4H-silicon carbide (P6₃mc), vanadium-for-silicon substitution, 4H polytype, charge 0, spin 1/2, on the quasi-cubic site of Si, about Cs symmetry, nucleus: Si with 4 C at 1.87 to 1.89 Å, 3.09 Å from the atom with the most spin, mean of 2 alike, the lower in isotropic coupling's size of 2 such by HSE06 (remark: the isotropic part lacks core polarization) -> isotropic ²⁹Si hyperfine coupling a -1.85 MHz, axial ²⁹Si hyperfine coupling b (A∥ = a + 2b) -0.42 MHz
silicon (Si), nearest-neighbor Bi_Si–Pt_Si pair, charge 0, spin 1/2, about Cs symmetry, nucleus: Si with 3 Si at 2.34 Å and 1 Bi at 2.62 Å, 4.34 Å from the atom with the most spin, mean of 2 alike by DD-PBE0 on HSE06 geometries (remark: the ground state is unsure; the isotropic part lacks core polarization) -> isotropic ²⁹Si hyperfine coupling a -9.34 MHz, axial ²⁹Si hyperfine coupling b (A∥ = a + 2b) -4.72 MHz